Crystal; Space group; System; experimental value; Theory; Remark; Theoretical band gap [eV]
gallium arsenide (GaAs); -; -; band gap 1.4 eV (300 K); GW (G₀W₀@PBE); -; 0.9
w-boron nitride; P6_3mc; +3% strain along [11-20], no Poisson relaxation; unstrained BN (h-BN, P63/mmc): band gap 6.1 eV; GLLB-SC; -; 7.7
ordered In0.25Al0.75As; Cm; +2% strain along [001], no Poisson relaxation; -; HSE06 hybrid DFT; -; 1.9
CoNiSi4; R-3m; -; -; vdW-DF-cx; -; 0.0
CaH2O2; -; 2D sheet, ε_biax = -3% in plane; -; DFT (PBEsol); doubtful; 4.5
thortveitite-type yttrium disilicate; -; -; -; HSE06@PBE; -; 6.6
MnFeNi; P3m1; -2.25% uniaxial strain along [0001]; -; DFT (PBE); -; 0.0
ordered Sr0.25Ca0.75F2; Pm-3m; -; -; HSE06@PBE; -; 9.3
rock-salt zirconium carbide; -; (110) biaxial strain, ε = +0.8%; -; DFT (PBE); -; 0.0
Ti2HgC2; P4mm; +1.5% [110] uniaxial strain; -; r2SCAN meta-GGA; -; 0.0
platinum disulfide (PtS2); Pa-3; -; PtS2 (P-3m1): band gap 0.95 eV; rVV10; -; 0.0
Fe2PtPd3Ni2; Amm2; +3.6% uniaxial strain along [010]; -; DFT (PBEsol); -; 0.0
RbNaSe; Cmcm; -; -; WC; -; 1.3
BiSbAs2Cl2; P-6m2; -; -; r²SCAN+rVV10; -; 0.0
Ga2PBr; R3m; -; -; PBE0@PBE; -; 2.5
Pb2BiTaO6; Pmm2; -; -; rev-vdW-DF2; -; 1.3